PbZrO3 (P4mm) by DFT-PBE => ΔE relative to Pm-3m -37.90 meV per atom
yttrium orthoaluminate (I4/mcm) by MACE-MPA-0 (machine-learned potential) => ΔE relative to Pm-3m -70.09 meV per atom
lead hafnate (P4mm) by PET-MAD-S 1.6 (machine-learned potential) => ΔE relative to Pm-3m -35.88 meV per atom
lead titanate (P4mm) by MS2 (remark: doubtful: it includes the strain energy of another functional's geometry) => ΔE relative to Pm-3m 0.30 meV per atom